Calculations on Si migration along the O-Si⁴⁺-O path at the Si(110)/SiO2 interface (model B, around site 9, Si-O-Si angles 130° and 122°) with PET-MAD (a learned potential, repeats: 2x2x1) yield a ΔEf referenced to the same atom in the Si crystal of 3.69 eV.